DFT results

* Na3SbS4 in I-43m: r²SCAN, averaged at 300 K mean hole effective mass mh* 1.58 m_e
* HfSeI2 in C2/m, #12: PBE, averaged at 300 K mean hole effective mass mh* 1.05 m_e
* Lu2CI2 in R-3m, #166: r²SCAN+D4, averaged at 300 K mean hole effective mass mh* 0.62 m_e
* HgSb2S4 in C2/m, #12: r²SCAN+D4, averaged at 300 K mean hole effective mass mh* 0.61 m_e
* As2Kr in P63/mmc, #194: r²SCAN+D4, averaged at 300 K mean hole effective mass mh* 1.68 m_e
* YBi(AsO4)2 in I-4m2, #119: a calculation of effective masses (r²SCAN on HSE06's structure, without spin-orbit coupling) mean hole effective mass mh* 0.76 m_e, electron DOS mass 1.06 m_e, lightest principal electron mass 0.46 m_e, maximum directional electron effective mass 1.59 m_e, vertical energy gap from the conduction band edge to the next band up 1.92 eV, m*_DOS,h 1.86 m_e
* MgZnSi2O6 in Pbca, #61: r²SCAN, averaged at 300 K mean hole effective mass mh* 8.25 m_e
* tetragonal BiOI in P4/nmm, #129: r²SCAN+D4, averaged at 300 K mean hole effective mass mh* 0.75 m_e